Calculated properties

the reactant-side complex in the vapor-phase reaction between Si(CH3)3(OCH3) and SiF(OH)(OSiH3)2 (product Si(CH3)3(OSiF(OSiH3)2), byproduct CH3OH) (singlet; second reactant: a molecular model of a silanol beside a fluoride; surface modeled: silica) was studied in r²SCAN-D4//ωB97X-D3(BJ) (remark: not checked against measurements), where its 298 K enthalpy referenced to the isolated reactants equals -41.6 kJ/mol.